Computed values

Compound	Space group	Functional	Result
Ta4Rh5	I4/mmm	DFT (r2SCAN)	unscreened Drude plasma energy 2.92 eV; smallest principal value of unscreened ħω_p 2.66 eV; total solar absorptance of an opaque surface 42 %; T_vis of a 10 nm film 13 %; interband ε2 averaged over 800–2500 nm 38
LaAu5Ga3	Cmcm	DFT (r2SCAN)	unscreened Drude plasma energy 4.01 eV; smallest principal value of unscreened ħω_p 3.41 eV; lowest bulk plasmon energy 11.35 eV; −ε′/ε″ (633 nm) 0.44; total solar absorptance of an opaque surface 35 %; T_vis of a 10 nm film 25 %
La3Pt3Ga8	C2/m	DFT (r2SCAN)	unscreened Drude plasma energy 3.02 eV; smallest principal value of unscreened ħω_p 2.33 eV; lowest bulk plasmon energy 13.71 eV; −ε′/ε″ (633 nm) 0.09; total solar absorptance of an opaque surface 39 %; T_vis of a 10 nm film 20 %
Ta5AlSi2	I4/mcm	DFT (r2SCAN)	unscreened Drude plasma energy 2.70 eV; smallest principal value of unscreened ħω_p 2.50 eV; lowest bulk plasmon energy 20.62 eV; total solar absorptance of an opaque surface 44 %; T_vis of a 10 nm film 24 %; energy width ΔE of the hyperbolic window 0.00 eV
La2Rh3PtGe4	P-4m2	DFT (r2SCAN)	unscreened Drude plasma energy 3.82 eV; smallest principal value of unscreened ħω_p 1.87 eV; lowest bulk plasmon energy 15.08 eV; −ε′/ε″ (633 nm) 0.18; total solar absorptance of an opaque surface 43 %; T_vis of a 10 nm film 37 %
CaIrGa2Al2	Pmma	DFT (r2SCAN)	unscreened Drude plasma energy 3.82 eV; smallest principal value of unscreened ħω_p 3.23 eV; lowest bulk plasmon energy 14.94 eV; total solar absorptance of an opaque surface 47 %; T_vis of a 10 nm film 15 %; energy width ΔE of the hyperbolic window 0.00 eV
V2Ir2Pd	P4/mbm	DFT (r2SCAN)	unscreened Drude plasma energy 3.64 eV; smallest principal value of unscreened ħω_p 2.98 eV; lowest bulk plasmon energy 11.77 eV; total solar absorptance of an opaque surface 39 %; T_vis of a 10 nm film 13 %; energy width ΔE of the hyperbolic window 0.00 eV
Ca5Mg4In	P4/mmm	DFT (r2SCAN)	unscreened Drude plasma energy 5.14 eV; smallest principal value of unscreened ħω_p 4.74 eV; lowest bulk plasmon energy 9.92 eV; −ε′/ε″ (633 nm) 0.75; total solar absorptance of an opaque surface 31 %; T_vis of a 10 nm film 40 %